aluminium (Al) (space group I4/mmm, #139) / PBE / compression modulus 78 GPa [expt.: Al (Fm-3m): bulk modulus = 70 GPa (typical value)]
fcc titanium, (111) surface plane, 14.2 Å film / PBEsol / calculated energy band gap 0.00 eV [expt.: bulk Ti (P63/mmc): band gap = 0 eV (a metal, no gap)]
LiAg2Cl2Br (space group P3m1, #156), (11-20) surface plane, 3.8 Å film / PBE / calculated smallest direct gap 2.680 eV
Co2CuAl (space group C2/c) / MACE-MPA-0 (machine-learned potential) / Hill-averaged shear modulus G_H 58.77 GPa / modulus of elasticity (Hill average) 156.8 GPa / Poisson's ratio from the Hill-averaged bulk and shear moduli 0.334 / longitudinal wave speed c_L in a polycrystal 5.631 km/s / S-wave velocity of the polycrystalline material 2.813 km/s / elastic-constant Debye temperature T_D 414.5 K